First-principles data

DFT (r2SCAN) predicts that ordered Hf0.5Ti0.5MoN (Imma, #74) has an E_form of -1.21 eV atom⁻¹.

DFT (r2SCAN) gives O substituting for F in matlockite-type BaFI (P4/nmm) (1 in 8) a cell length a of 4.705 Å, a lattice parameter c of 7.940 Å, an average distance from the impurity site to the 4 nearest atoms of 2.707 Å and an atomic volume change ΔΩ/Ω0 of 0.224 %.

BEEF-vdW gives the (110) surface plane of Ir1 Rh1 Si1 Zn1 (F-43m, #216) (8.4 Å thin film) a work function φ of 5.21 eV.

DFT (LDA) gives Al1 C4 Nb2 Ti1 (P-1, #2) a near-Fermi-level density of states (DOS, window half-width ≈ 0.4 eV) of 0.229 states/eV per atom.

optPBE-vdW predicts that MnRhCoZn (F-43m) has a near-Fermi-level density of states (DOS, window half-width ≈ 0.4 eV) of 1.111 states/eV per atom, a spin polarisation near the Fermi level of 38.41 % and a largest atomic spin magnetic moment of 2.863 Bohr magnetons.

HISS gives Cd_Ti in Mn1 Se4 Ti1 V1 (P1, #1) (1 of 4 replaced) a calculated widest band gap in the vicinity of the Fermi level of 1.668 eV, a calculated E_LUMO − E_HOMO of 1.668 eV, a net spin magnetization integrated over the cell of 0.000 Bohr magnetons and a largest atomic spin magnetic moment of 4.652 Bohr magnetons.

DFT (r2SCAN) predicts that the (100) surface plane of Cu3 Ir1 (P4/nmm, #129) (8.0 Å thin film) has a work function φ of 4.69 eV.

DFT (PBEsol) predicts that Ge substituting for Ti (site 2 of 2) in D024 TiPt3 (P63/mmc) (1 in 12) has a near-Fermi-level density of states (DOS, window half-width ≈ 0.4 eV) of 0.544 states/eV per atom.